First-principles data

Ag2GeO3 (011) [P2_12_12_1] covered by RbI (110) [Fm-3m] by r²SCAN+rVV10 → work of separation 0.79 J/m^2, shortest distance across the interface 2.62 angstrom, interface dipole Δ -1.02 eV
Sn (100) on Mo2N (100) (anti-anatase structure) by r²SCAN+rVV10 → work of separation 2.10 J/m^2, contact angle θ 0 degrees, equilibrium interfacial distance d0 2.39 angstrom
largely disordered AlZr on amorphous Al2O3 with 4.5 O/nm² between them by r²SCAN (remark: a learned potential made the glass; this method failed its lab check) → effective metal work function 3.725 eV
CoGe2 (110) [Cmce] covered by RuAl (110) [Pm-3m] by r²SCAN+rVV10 → work of separation 3.51 J/m^2, shortest distance across the interface 2.34 angstrom, V_CPD 0.20 eV
SrO (100) [Fm-3m] covered by RuSe2 (100) [Pa-3] by r²SCAN+rVV10 → work of separation 0.45 J/m^2, shortest distance across the interface 3.28 angstrom, interface dipole Δ 0.92 eV
NbAl3 on top of F-terminated diamond (110) by r²SCAN → specific interface energy γi -3.57 J/m^2
P6/mmm NbAu2(11-20) on Fm-3m PoO2(110) by r²SCAN+rVV10 (remark: this method failed a lab check: work of separation) → work of separation 2.13 J/m^2
Mg2Sn (111) [Fm-3m] with a Cr (111) [Im-3m] overlayer by r²SCAN+rVV10 with HSE06 band edges (remark: this method failed a lab check: a barrier's change between two metals on one substrate) → electron barrier height 0.01 eV, hole barrier height 0.03 eV
K2O (111) [Fm-3m] with a TiAl (101) [P4/mmm] overlayer by r²SCAN+rVV10 with HSE06 band edges (remark: this method failed a lab check: a barrier's change between two metals on one substrate) → electron barrier height 2.54 eV, hole barrier height 0.67 eV
NbPd3 on top of Ge (110) by r²SCAN with HSE06 band edges (remark: this method failed its lab check) → electron barrier height 0.52 eV, hole barrier height 0.13 eV
Pm-3m BaMoO3(100) on C2/m Pt3Si(11-1) by r²SCAN+rVV10 → work of separation 1.78 J/m^2, shortest distance across the interface 2.20 angstrom, V_CPD -2.13 eV
ScCl3 (0001) [R-3] with a PdCoO2 (01-12) [R-3m] overlayer by r²SCAN+rVV10 with HSE06 band edges (remark: this method failed a lab check: a barrier's change between two metals on one substrate) → electron barrier height 0.94 eV, hole barrier height 4.21 eV